(010)-oriented AlNaK2As2 surface [Ibam], 22.7 Å film / CHGNet 0.3.0 (machine-learned potential) / surface energy γ -0.02 J/m2